Calculated properties

Formula & Space group & Case & Theory & Remark & Result \\
\hline
monoclinic AlNi$_4$V & C2/m & - & BEEF-vdW & - & calculated energy gap 0.00 eV \\
monoclinic elemental silicon & P2$_1$/m & (110) surface plane, 9.7 Å film, hydrogen-capped & HSE06 & - & slab thickness between the outermost non-H nuclei 7.665 Å; shortest distance between non-H atoms 2.296 Å \\
trigonal Al$_3$CuTi$_2$ & P3m1 & - & PBEsol & - & near-Fermi-level density of states (DOS, window half-width ≈ 0.4 eV) 0.715 states/eV per atom \\
triclinic Al$_2$MoNb$_2$ & P$\bar{1}$ & - & MS-B86bl & - & near-Fermi-level density of states (DOS, window half-width ≈ 0.4 eV) 0.684 states/eV per atom \\
orthorhombic Ge$_2$Li$_9$Si & Immm & - & r²SCAN & - & near-Fermi-level density of states (DOS, window half-width ≈ 0.4 eV) 0.319 states/eV per atom; Li$_3$Ge–Li$_3$Si mixing energy (Fm$\bar{3}$m endmembers as reference) -0.061 meV per atom \\
K2PbSn2Se4 & C2/m & (010) surface, 4.2 Å film & MACE-MPA-0+D3(BJ) (machine-learned potential) & - & surface energy σ 0.39 J m⁻² \\
monoclinic NbTa$_3$V & C2/m & - & LDA & - & near-Fermi-level density of states (DOS, window half-width ≈ 0.4 eV) 1.422 states/eV per atom \\
MgV2HfO6 & R3 & neutral O vacancy (site 1 of 2), 40-atom cell & HSE06 & - & calculated HOMO-LUMO gap 1.017 eV; net spin magnetisation per cell 16 μB; largest atomic spin magnetic moment 1.698 μB \\
monoclinic O$_6$SrW$_2$ & C2/m & V$_{W}^{0}$ defect, 27-atom cell, from the pure elements & PBEsol & - & formation enthalpy 0.36 eV \\
tetragonal CuPd$_3$Pt$_2$ & P4/mmm & - & HSE06 & - & near-Fermi-level density of states (DOS, window half-width ≈ 0.4 eV) 0.884 states/eV per atom \\
tetragonal Fe$_2$MnTi$_3$ & P4/mmm & Cu$_{Mn}$ defect, 1 in 4 & r²SCAN & - & near-Fermi-level density of states (DOS, window half-width ≈ 0.4 eV) 0.451 states/eV per atom; net spin magnetisation per cell 0.000 μB; largest atomic spin magnetic moment 0.000 μB \\
rhombohedral CaGaRhSr & R3m & - & r²SCAN & doubtful & mean Fermi velocity ⟨v$_F$⟩ 4.135 10⁵ m/s \\
Pd10AgAu & P4/mmm & - & PET-OMat-S (machine-learned potential) & - & Pd$_5$Au–Pd$_5$Ag mixing energy (P4/mmm endmembers as reference) -3.860 meV per atom \\
trirutile-type nickel tantalate & - & (100) surface plane, 7.1 Å film & PBEsol & - & magnetic moment per atom 0.22 μ_B/atom \\
monoclinic P$_2$Sr & P2$_1$/c & Sb$_{P}$ defect (site 2 of 3), 1 in 24 & PET-OMat-S (machine-learned potential) & - & ΔE$_{sub}$ 0.62 eV \\
Ni6Co2CuIn6 & R-3 & - & PET-OMat-S (machine-learned potential) & - & polycrystalline shear wave velocity 1.942 km/s; θ$_D$ from elastic constants 257.8 K \\